First-principles data

| Crystal | Symmetry | System | experiment | Theory | Result |
|---|---|---|---|---|---|
| Y3Fe7Si2 | C2/m | neutral Y vacancy (16-fold site), 36-atom cell | - | GGA-PBEsol | average DOS within approximately ±0.4 eV of the Fermi level 0.908 states/eV per atom; spin polarisation near the Fermi level -27.36 %; net spin magnetization integrated over the cell 31.6 μB; largest local spin magnetic moment μ_spin 1.935 μB |
| rhombohedral molybdenum hemicarbide (Mo2C) | R-3m, no. 166 | (11-20) slab, 5.9 Å film | Mo2C (phase not stated): work function = 4.74 eV | r2SCAN+SOC | work function φ 3.98 eV |
| tetragonal Cu4Ni | I4/m, no. 87 | - | - | PET-OMat-S (machine-learned potential) | incompressibility 156 GPa |
| tetragonal AlNaSi | P4/nmm, no. 129 | - | - | GGA-PBEsol | average DOS within approximately ±0.4 eV of the Fermi level 0.155 states/eV per atom |